formula & case & theory & remark & result \\
\hline
polar orthorhombic (Pca21) HfO2 with Y on 18.8% of the cation sites and compensating vacancies on 4.69% of the O sites & fully relaxed, single Hf26Y6O61 SQS & r²SCAN+rVV10 & the polar phase is strongly distorted & volume per cation site 33.96 Å³; mean polar displacement of the anions from their fluorite sites 0.167 Å \\
ferroelectric orthorhombic HfO2 & interstitial H (H_i), energetically preferred configuration in each charge state & DFT-r2SCAN & not checked against measurements & relaxation volume (charge -1, Fermi level at the valence band top) 3.4 Å³; relaxation volume (charge -1, Fermi level at the conduction band bottom) 1.6 Å³; slope of the formation energy with tensile biaxial strain in the (001) plane (charge -1, Fermi level at the valence band top) -28 meV/%; slope of the formation energy with tensile strain under uniaxial stress along [100] (charge -1, Fermi level at the valence band top) 35 meV/% \\